[HISS] Y3PSe2, (10-10) film, about 14 Å thick ({211} on the underlying cubic axes): calculated band gap Eg = 0.0 eV
[HSE] Sc2AsSe, (11-20) film, about 10 Å thick ({110} on the underlying cubic axes), with Lu for the outermost Sc: calculated band gap Eg = 0.0 eV
[GGA-PBEsol] Pb3Sn2Se2Te3 (C2/m), (100) surface, 12.7 Å film: calculated band gap Eg = 0.2 eV
[HSEsol] NbNi2 (I4/mmm, No. 139), (001) facet, thickness t = 11.7 Å: calculated band gap Eg = 0.0 eV
[PBEsol+U] Na4UO5 (I4/m): calculated band gap Eg = 3.5 eV
[HISS] SrTa2O6 (P-31m, No. 162), (11-20) facet, thickness t = 7.9 Å: calculated band gap Eg = 6.7 eV; vs experiment: bulk SrTa2O6 (orthorhombic, Pnma): band gap 4.4 eV
[HSEsol] Ca2CdAsSb (Cmc21, No. 36), (100) facet, thickness t = 4.4 Å: calculated band gap Eg = 0.8 eV
[LAK] Tl4C2Se5S (P1): calculated band gap Eg = 1.7 eV